Calculated properties

HSE run on 2H-AlN, Ga_Al-Ca_Al associate, charge +1, spin 1, about C1 symmetry, nucleus: Al with 4 N at 1.85 to 1.90 Å, 1.9 Å from the atom with the most spin finished: quadrupole coupling constant CQ(²⁷Al) = 6.42 MHz, EFG asymmetry parameter η = 0.66, atomic spin population (Voronoi partitioning) = -0.005 electrons, l = 0 projected spin population in the atom's PAW sphere = -0.003 electrons, integrated p spin density inside the atomic PAW sphere = -0.006 electrons, d-orbital spin population in the atom's PAW sphere = 0.003 electrons